According to PBEsol on HSE06 geometries, Au$_\text{Zn}$ in B4 ZnO (charge 0, spin 1/2, about Cs symmetry, nucleus: O with 3 Zn at 1.94 to 2.02 Å and 1 Au at 2.04 Å, 2.04 Å from the atom with the most spin, mean of 2 alike) has an isotropic ¹⁷O hyperfine coupling a of -5.30 MHz, an axial ¹⁷O hyperfine coupling b (A∥ = a + 2b) of -13.4 MHz, a quadrupole coupling eQVzz/h of ¹⁷O of -3.45 MHz and a net spin on the atom (in its Voronoi cell) of 0.083 electrons.

According to a collision-limit estimate on ωB97M-V//PBE0-D3(BJ), the gas-phase reaction SnF(OH)3 → Sn(OH)3 + F (remark: not checked against measurements) has a log10 of an upper bound on the high-pressure rate constant in s⁻¹ (200 °C) of -34.9, a log10 of an upper bound on the high-pressure rate constant in s⁻¹ (300 °C) of -25.9 and a log10 of an upper bound on the high-pressure rate constant in s⁻¹ (400 °C) of -19.6.

According to ωB97M-V/C-PCM//B3LYP-D4, the reaction in which H$_2$O$_2$ oxidizes the Si-Si bond of the silicon model cluster Si(OH)$_3$-SiH$_3$ in water (1 further explicit water, etchant at 1 mol/L, an alternative to the lowest path found, one-step oxidation) (remark: this method missed its lab check; probably too high, as this functional overestimates saddles with a long O-O bond) has a Gibbs energy barrier at 25 °C (largest rise from the reactants or any minimum reached first) of 138.6 kJ/mol.

According to RPBE//r²SCAN+rVV10, the etch step HBr(g) → Br (on 3 W) + H (on 1 O) (HBr splitting its H-Br bond, starting over W and O) on W(110), with half a layer of O in threefold hollows (2×1) (lateral cell area of 1.13 nm²) (remark: not checked against measurements) has an adsorption energy before reaction (negative if bound) of 0.15 eV and a reaction energy (from the separated reactants to the product) of -0.44 eV.

According to rev-vdW-DF2//r²SCAN+rVV10, the reaction Hf(OCH3)3* + F* → Hf vacancy + HfF(OCH3)3(g) at a top Hf atom (originally bonded to 6 F) on HfF$_4$ (100) (lateral cell area of 1.52 nm²) (remark: not checked against measurements; a state may be metastable) has a desorption energy of the etch product of 3.34 eV.

According to ωB97X-D3(BJ), the product complex of the gas-phase ligand exchange ZrF4 + AlH(CH3)2 → ZrHF3 + Al(CH3)2F (singlet) has a Al-F distance (bond that the reaction forms) of 1.82 Å and a Al-F Mayer bond order (bond that the reaction forms) of 0.58.

According to PBE0-D3(BJ)//ωB97X-D3(BJ), the gas-phase dissociation SiMe(OMe) → SiMe + OCH3 (remark: not checked against measurements) has a bond dissociation energy at 0 K of 4.47 eV.

According to rev-vdW-DF2, AlH(CH₃)₂* + RuCl₄* -> AlH(CH₃)₂Cl* + RuCl₃* on Al-terminated RuAl (100) (remark: this method missed its lab check) has an activation barrier from the separately adsorbed reactants of 0.54 eV.

According to transition-state theory on ωB97M(2)//PBE0-D3(BJ) with Lindemann falloff, the gas-phase reaction SiH3OH → SiHOH + H2 (remark: the same calculation in ωB97M-V missed its lab check on main-group rates) has a log10 of the rate constant in s⁻¹ (300 °C, in 100 Pa of N2) of -12.2.

At the DFT (LDA) level, polar orthorhombic (Pca21) Hf0.5Zr0.5O2 with Gd on 6.25% of the cation sites and compensating vacancies on 1.56% of the O sites ((001) film at +1% biaxial strain, one quasi-random Hf15Zr15Gd2O63 cell, single domain, axis 1 the long one and 3 along the polarization as counted from fluorite) (remark: not checked against measurements) shows an elastic constant C11 of 356 GPa, an elastic constant C22 of 377 GPa, an elastic constant C33 of 356 GPa, an elastic constant C23 of 123 GPa, an elastic constant C13 of 117 GPa and an elastic constant C12 of 138 GPa.

At the HSEsol level, Zn$_\text{Al}$ in corundum (Al$_2$O$_3$) (lowest-energy configuration for each charge state) (remark: not checked against measurements) shows a relaxation volume (charge +1, Fermi level at the valence band top) of 4.0 Å³ and a relaxation volume (charge +1, Fermi level at the conduction band bottom) of 12.0 Å³.

At the ωB97M-V//ωB97X-D3(BJ) level, gaseous ClO3F (name: fluorotrioxochlorine) shows a change in the cation's energy on relaxing from the neutral's geometry of -0.21 eV.